Simulation summary

compound  space group  functional  remark  result
triclinic Bi2FeGaO6  P1  r2SCAN+U  -  bulk modulus 82 GPa
hexagonal Y3IrIn3Ge2  P-62m  r2SCAN  -  plasma frequency 2.82 eV; rms Fermi velocity 5.38 ×10⁵ m/s; resistivity times mean free path 34.1 ×10⁻¹⁶ Ω m²; lowest plasma frequency 2.66 eV; highest plasma frequency 3.11 eV; resistivity times mean free path along best axis 24.8 ×10⁻¹⁶ Ω m²
Ra2AmB6O12  R-3  r2SCAN  -  formation energy -2.82 eV/atom
tetragonal SrCa4Pd5  P4/mmm  r2SCAN  -  width of hyperbolic range 0.00 eV; mean interband ε2 from 800 to 2500 nm 37
tetragonal Ba4BiSe2  I41/amd  r2SCAN+rVV10  -  resistivity times mean free path along worst axis 106 ×10⁻¹⁶ Ω m²; spin polarisation of current 54 %
hexagonal LaPt4Al6  P-6m2  r2SCAN  -  states at the Fermi level per eV per atom of its element (La 5d) 0.59; states at the Fermi level per eV per atom of its element (La 4f) 0.092; states at the Fermi level per eV per atom of its element (Pt 5d) 0.19; states at the Fermi level per eV per atom of its element (Al 3p) 0.32
monoclinic Sr3IrZn3  C2/m  r2SCAN  -  shear modulus 16.3 GPa; Young's modulus 42.5 GPa; Poisson ratio 0.30; density 5.72 g/cm³; hydrostatic bulk modulus 34.8 GPa; universal anisotropy index 0.48
triclinic RbLi2RuCl8  P-1  r2SCAN+rVV10  -  magnetic moment 0.00 μB/atom
orthorhombic SrLaRh2In4  Amm2  r2SCAN  -  elastic constant (C11) 96.6 GPa; elastic constant (C12) 76.1 GPa; elastic constant (C13) 49.2 GPa; elastic constant (C22) 113 GPa; elastic constant (C23) 45.2 GPa; elastic constant (C33) 91.6 GPa
tetragonal SmCr2Si2  I4/mmm  r2SCAN  -  mean Bader charge (Sm) 1.50 e; mean Bader charge (Cr) 0.45 e; mean Bader charge (Si) -1.21 e
monoclinic Ir4SnSi3  Pm  r2SCAN  -  formation energy -0.53 eV/atom
La2Pt4CuGa3  P-4m2  r2SCAN  -  states at Fermi level with spin-orbit coupling 0.44 per eV per atom
orthorhombic ZrBi  Cmcm  r2SCAN  -  wavelength (dip in reflectance) 440 nm; reflectance (dip in reflectance) 45 %
YbCo4P12  Im-3  r2SCAN  -  field gradient's asymmetry (P) 0.85
monoclinic LiTlTc2O8  C2/m  r2SCAN  -  mean Bader basin volume (Li) 3.1 Å³; mean Bader basin volume (Tl) 29.2 Å³; mean Bader basin volume (Tc) 11.2 Å³; mean Bader basin volume (O) 17.5 Å³
tetragonal Nb4Ru4Ir5  I4/m  r2SCAN  -  permittivity at 633 nm (ε1) 5.4; permittivity at 633 nm (ε2) 42
orthorhombic CaPtCu  Imma  r2SCAN  -  reflectance (450 nm) 53 %; reflectance (550 nm) 53 %; reflectance (633 nm) 58 %; reflectance (650 nm) 60 %
trigonal KTb(SeO4)2  P-3  HSE06  4f levels left out  calculated least direct gap 6.08 eV
Cu5ZnGa2  I4/mmm  r2SCAN  -  electrons per atom (filled shells, Cu 3d) 9.8; band centre from the Fermi level (filled shells, Cu 3d) -3.51 eV; electrons per atom (filled shells, Zn 3d) 10; band centre from the Fermi level (filled shells, Zn 3d) -7.79 eV; electrons per atom (filled shells, Ga 4s) 1.2; band centre from the Fermi level (filled shells, Ga 4s) -7.37 eV
orthorhombic HoPd2Si  Pnma  r2SCAN  -  mean Bader basin volume (Ho) 15.4 Å³; mean Bader basin volume (Pd) 19.6 Å³; mean Bader basin volume (Si) 14.4 Å³
tetragonal V5Ga2Ge  I4/mcm  r2SCAN  -  states at the Fermi level per eV per atom of its element (V 3d) 0.45; states at the Fermi level per eV per atom of its element (Ga 4s) 0.005; states at the Fermi level per eV per atom of its element (Ga 4p) 0.092; states at the Fermi level per eV per atom of its element (Ge 4s) 0.004; states at the Fermi level per eV per atom of its element (Ge 4p) 0.074
orthorhombic Mg2Hf3Ag2  Cmmm  r2SCAN  -  reflectance (450 nm) 62 %; reflectance (550 nm) 70 %; reflectance (633 nm) 67 %; reflectance (650 nm) 66 %
orthorhombic CaYbAgSi3  Fmmm  r2SCAN  -  permittivity at 633 nm (ε1) 11; permittivity at 633 nm (ε2) 12
orthorhombic Y3Sc  Pmm2  r2SCAN  -  states at the Fermi level per eV per atom of its element (Y 4d) 0.78; states at the Fermi level per eV per atom of its element (Sc 3d) 0.78
ScNpTiO6  P42nm  r2SCAN shifted to the HSE06 gap  -  refractive index at 589 nm (across c) 2.20; refractive index at 589 nm (along c) 2.37
tetragonal SrY4Al5  P4/mmm  r2SCAN  -  elastic constant (C11) 72.2 GPa; elastic constant (C12) 47.3 GPa; elastic constant (C13) 47.4 GPa; elastic constant (C33) 75.0 GPa; elastic constant (C44) 60.6 GPa; elastic constant (C66) 64.9 GPa
monoclinic Y6SnGe2S3  C2/m  r2SCAN  metallic, and in good metals electrons carry most of the heat  bulk over shear modulus 1.69; longitudinal sound speed 5.00 km/s; transverse sound speed 2.88 km/s; mean sound speed 3.20 km/s; Debye temperature 328 K; minimum lattice thermal conductivity 0.71 W/(m K)
orthorhombic Sr2Sn3  Immm  r2SCAN  -  mean Bader basin volume (Sr) 22.0 Å³; mean Bader basin volume (Sn) 40.0 Å³
Ca4Fe9O17  P1  r2SCAN+U  -  elastic constant (C24) 0.1 GPa; elastic constant (C25) -0.2 GPa; elastic constant (C26) -0.1 GPa; elastic constant (C34) -0.8 GPa; elastic constant (C35) -0.9 GPa; elastic constant (C36) 0.3 GPa
SrLaIr2Ga2  P-3m1  r2SCAN  -  interband ε2 (3 eV) 12; interband ε2 (5 eV) 4.7
triclinic C4H12BKO12Sr  P1  r2SCAN+rVV10  -  distance to the next valence band 0.36 eV
Dy4Zr3O12  P-1  r2SCAN shifted to the HSE06 gap  -  refractive index at long wavelengths 1.99; electronic permittivity 3.96; refractive index at 589 nm 2.02; birefringence at long wavelengths 0.043; birefringence at 589 nm 0.046; Abbe number 44